Crystal; Space group; Case; Method; Result
orthorhombic Sc-Ga compound ScGa(1 0 0) surface; Cmcm, #63; 4.0 Å slab; DFT-LDA; mean density of states in a window of roughly ±0.2 eV centred on EF 1.481 states/eV per atom
trigonal lanthanum yttrium oxide La2YO3; P-3m1, #164; -; DFT (PBEsol); "mean density of states in a window of roughly ±0.2 eV centred on EF 0.433 states/eV per atom; Voigt–Reuss–Hill shear modulus 77.10 GPa; E_VRH 196.1 GPa; c11 242.9 GPa; c12 72.47 GPa; c13 113.9 GPa"